1. densified amorphous SiO2, one NH3 molecule: r2SCAN on r2SCAN+rVV10 geometries (remark: not checked against measurements; the glass is a bond-switching model; in some cells a lower path may be missing, or one of the path's saddles is unconfirmed, so the barrier may be too low) barrier to permeation (highest point of the easiest path through the glass, relative to the free gas, median over 5 cells) 1.21 eV, barrier to diffusion (highest point of the easiest path through the glass, relative to the lowest site, median over 5 cells) 1.56 eV
2. organosilicate glass (SiCOH) with two methyl groups to three Si (modelled as Si27C18O45H54), one Cl2 molecule, at one cell's bottleneck, centred 1.81 Å from the nearest atom of the undisturbed glass, closest contact Cl to H 2.61 Å: rev-vdW-DF2 on r2SCAN+rVV10 geometries (remark: not checked against measurements; the glass is a bond-switching model; for the intact gas, which may also react with the glass; a lower path may be missing; the top is approximate, as no saddle converged) barrier to permeation (highest point of the easiest path through the glass, relative to the free gas) 0.79 eV, barrier to diffusion (highest point of the easiest path through the glass, relative to the lowest site) 1.03 eV
3. hydrogenated amorphous silicon carbonitride (SiCN:H) with 39% H (modelled as Si36N22C28H54), one Kr atom: r2SCAN on r2SCAN+rVV10 geometries (remark: not checked against measurements; the glass is a bond-switching model) barrier to permeation (highest point of the easiest path through the glass, relative to the free gas, median over 5 cells) 1.20 eV, barrier to diffusion (highest point of the easiest path through the glass, relative to the lowest site, median over 5 cells) 1.07 eV